DFT results

Within HSE06+SOC, holes in In2Te3 (I41md) is found to have a maximum PF/τ at 300 K of 4.0 ×10¹⁰ W/(m K² s), a maximum PF/τ at 600 K of 13 ×10¹⁰ W/(m K² s) and a maximum PF/τ at 900 K of 22 ×10¹⁰ W/(m K² s).
Holes in the valence band of In2Ca3P4 (Pnnm, no. 58) was studied in r2SCAN+SOC, where its maximum power factor per unit relaxation time (PF/τ) for Seebeck magnitudes ≥ 100 μV/K at 300 K equals 2.9 ×10¹⁰ W/(m K² s) and its maximum power factor per unit relaxation time (PF/τ) for Seebeck magnitudes ≥ 100 μV/K at 600 K equals 14 ×10¹⁰ W/(m K² s).
Holes in the valence band of NaGe2N3 (Cmc21, no. 36) was studied in r2SCAN+SOC, where its maximum PF/τ at 300 K equals 29 ×10¹⁰ W/(m K² s), its maximum PF/τ at 600 K equals 44 ×10¹⁰ W/(m K² s) and its maximum PF/τ at 900 K equals 46 ×10¹⁰ W/(m K² s).
Holes in LaRhTeO6 (P-31c) was studied in r2SCAN+SOC (remark: The holes are so heavy that they may hop rather than move in bands, which the calculation assumes), where its maximum PF/τ at 300 K equals 9.2 ×10¹⁰ W/(m K² s), its maximum PF/τ at 600 K equals 9.7 ×10¹⁰ W/(m K² s) and its maximum PF/τ at 900 K equals 9.7 ×10¹⁰ W/(m K² s).
Electron transport in Ag2SiTe3 (Cc, no. 9) was studied in r2SCAN+SOC (remark: The undoped crystal's own electrons and holes change the coefficient by 10 μV/K or more up to 10¹⁹ per cm³ at 900 K, and the second set's often at heavier doping and lower temperature too. Those values hang on the gap, and on giving electrons and holes the same relaxation time. r2SCAN usually makes a gap too narrow. HSE06 gives these bands a gap of 0.94 eV), where its maximum PF/τ at 300 K equals 9.2 ×10¹⁰ W/(m K² s), its maximum PF/τ at 600 K equals 20 ×10¹⁰ W/(m K² s) and its maximum PF/τ at 900 K equals 26 ×10¹⁰ W/(m K² s).
Holes in the valence band of IrLaGe3 (I4mm, no. 107) was studied in r2SCAN+SOC (remark: The undoped crystal's own electrons and holes change the coefficient by 10 μV/K or more up to 10²¹ per cm³ at 300 K, up to 10²¹ at 600 K and up to 10²¹ at 900 K, and the second set's often at heavier doping and lower temperature too. Those values hang on the overlap, and on giving electrons and holes the same relaxation time. HSE06 gives these bands no gap), where its maximum PF/τ at 300 K equals 0.19 ×10¹⁰ W/(m K² s), its maximum PF/τ at 600 K equals 0.54 ×10¹⁰ W/(m K² s) and its maximum PF/τ at 900 K equals 0.83 ×10¹⁰ W/(m K² s).
Holes in the valence band of BiCa2F (P21/c, no. 14) was studied in r2SCAN+SOC (remark: The undoped crystal's own electrons and holes change the coefficient by 10 μV/K or more up to 10¹⁸ per cm³ at 900 K, and the second set's often at heavier doping and lower temperature too. Those values hang on the gap, and on giving electrons and holes the same relaxation time. r2SCAN usually makes a gap too narrow), where its maximum PF/τ at 300 K equals 5.1 ×10¹⁰ W/(m K² s), its maximum PF/τ at 600 K equals 11 ×10¹⁰ W/(m K² s) and its maximum PF/τ at 900 K equals 21 ×10¹⁰ W/(m K² s).
Holes in Ba4Ti3O10 (Fmm2) was studied in HSE06+SOC, where its maximum PF/τ at 300 K equals 18 ×10¹⁰ W/(m K² s), its maximum PF/τ at 600 K equals 28 ×10¹⁰ W/(m K² s) and its maximum PF/τ at 900 K equals 36 ×10¹⁰ W/(m K² s).
Electron transport in Ca4SeS3 (P4/mmm, no. 123) was studied in HSE06+SOC, where its maximum PF/τ at 300 K equals 10 ×10¹⁰ W/(m K² s), its maximum PF/τ at 600 K equals 29 ×10¹⁰ W/(m K² s) and its maximum PF/τ at 900 K equals 52 ×10¹⁰ W/(m K² s).
Within HSE06+SOC, electron transport in NbInSrBaO6 (F-43m, no. 216) is found to have a maximum PF/τ at 300 K of 31 ×10¹⁰ W/(m K² s), a maximum PF/τ at 600 K of 44 ×10¹⁰ W/(m K² s) and a maximum PF/τ at 900 K of 48 ×10¹⁰ W/(m K² s).
Within r2SCAN+SOC, holes in the valence band of DyLiRb2Br6 (Fm-3m, no. 225) is found to have a maximum PF/τ at 300 K of 19 ×10¹⁰ W/(m K² s), a maximum PF/τ at 600 K of 36 ×10¹⁰ W/(m K² s) and a maximum PF/τ at 900 K of 43 ×10¹⁰ W/(m K² s).
Within r2SCAN+SOC, electron transport in CdAg2GeTe2Se2 (Fmm2, no. 42) (remark: The undoped crystal's own electrons and holes change the coefficient by 10 μV/K or more up to 10¹⁸ per cm³ at 300 K, up to 10¹⁹ at 600 K and up to 10¹⁹ at 900 K, and the second set's often at heavier doping and lower temperature too. Those values hang on the gap, and on giving electrons and holes the same relaxation time. r2SCAN usually makes a gap too narrow. HSE06 gives these bands a gap of 0.41 eV) is found to have a maximum PF/τ at 300 K of 2.8 ×10¹⁰ W/(m K² s), a maximum PF/τ at 600 K of 10 ×10¹⁰ W/(m K² s) and a maximum PF/τ at 900 K of 20 ×10¹⁰ W/(m K² s).